Computed values

- Zn2Cd2SSe3 (space group Amm2), point defect P_Se (site 2 of 2), 1 in every 12 substituted: DFT (r2SCAN) energy of substitution 2.22 eV
- tricobalt nitride (space group P6_322), point defect As_Co, 1 in every 18 substituted: DFT (r2SCAN) (remark: doubtful) energy of substitution 0.90 eV